First-principles data

compound  symmetry  case  method  theoretical bandgap energy [eV]
orthorhombic Pd4PtNb(100) surface  Cmmm  3.9 Å thin film  HSE06  0.00
Sc6Se2S3  C2/m  -  LDA  0.00
orthorhombic NiMoB2(001) surface  Pnma  4.5 Å thin film  HSE06  0.00
Pd3Au  I4/mmm  (100) surface, 3.9 Å film  HSE06  0.00